Task: estimate the r²SCAN+rVV10 result for I4/mmm Bi2O2Se(103) on F-43m AlAs(110).
Answer: work of separation W_sep 1.20 J/m^2, d_min (film–substrate) 1.73 angstrom and potential step due to the interface dipole -0.91 eV

Q: What does r²SCAN+rVV10 give for rhombohedral SrSn2As2(0001) deposited on zinc-blende AlSb(111)B (remark: this method failed a lab check: work of separation)?
A: The work of separation W_sep is 0.85 J/m^2.

Task: estimate the r²SCAN+rVV10 result for Pm-3m ScAl3(100) on Im-3m Cr(100).
Answer: work of separation W_sep 4.07 J/m^2, d_min (film–substrate) 2.62 angstrom and work function of ScAl3 minus that of Cr 0.64 eV

Task: estimate the r²SCAN+rVV10 result for cubic In2O3(110) deposited on zinc-blende BeTe(110).
Answer: work of separation W_sep 1.07 J/m^2, d_min (film–substrate) 1.49 angstrom and potential step due to the interface dipole -1.18 eV

Task: estimate the r²SCAN+rVV10 result for fcc Ag(100) deposited on orthorhombic Nb2B3(010).
Answer: work of separation W_sep 2.56 J/m^2, d_min (film–substrate) 2.74 angstrom and work function of Ag minus that of Nb2B3 0.19 eV

Task: estimate the r²SCAN+rVV10 result for Si2N2O(110) with a Mo(110) overlayer (remark: this method failed its lab check).
Answer: work of separation W_sep 2.44 J/m^2, work of adhesion (limited to the metal's work of cohesion) 2.44 J/m^2 and Young–Dupré contact angle 106 °

Task: estimate the r²SCAN+rVV10 result for tetragonal Ba2Nb5O9(001) deposited on CsCl-type HoHg(100).
Answer: work of separation W_sep 2.70 J/m^2, d_min (film–substrate) 2.32 angstrom and work function of Ba2Nb5O9 minus that of HoHg -0.58 eV

Task: estimate the r²SCAN+rVV10 result for cubic KZnF3(100) deposited on palmierite-type Sr3V2O8(0001).
Answer: work of separation W_sep 1.00 J/m^2, d_min (film–substrate) 1.98 angstrom and potential step due to the interface dipole 2.07 eV

Q: What does r²SCAN+rVV10 give for tetragonal CdZnTe2(001) [zincblende (100)] deposited on zinc-blende ZnTe(100), lattice match 2?
A: The ideal work of separation is 1.63 J/m^2, the closest approach of atoms across the junction is 2.63 angstrom and the interface dipole barrier is -0.02 eV.

Q: What does r²SCAN+rVV10 give for hexagonal SrP(10-10) deposited on spinel Mg2GeO4(110)?
A: The work of separation W_sep is 2.58 J/m^2, the d_min (film–substrate) is 2.35 angstrom and the potential step due to the interface dipole is -0.87 eV.

Q: What does r²SCAN+rVV10 give for tetragonal Cu2WS4(001) deposited on orthorhombic BaNb2O6(021)?
A: The work of separation W_sep is 0.24 J/m^2, the d_min (film–substrate) is 2.93 angstrom and the potential step due to the interface dipole is 0.16 eV.

Task: estimate the r²SCAN+rVV10 result for rhombohedral Al4C3(0001) deposited on TiO2(110) [P4_2/mnm].
Answer: work of separation W_sep 0.94 J/m^2, d_min (film–substrate) 1.91 angstrom and potential step due to the interface dipole -0.90 eV